DFT results

[r2SCAN on HSE06 geometries] zinc-blende GaP [F-43m], N on P's site next to interstitial H, charge 0, spin 1/2, about C3v symmetry, nucleus: P with 4 Ga at 2.36 Å, 9.97 Å from the atom with the most spin, mean of 3 alike (remark: the isotropic part lacks core polarization): A_iso(³¹P) = 6.59 MHz, axial hyperfine parameter b of phosphorus-31 (with A∥ = a + 2b) = 0.19 MHz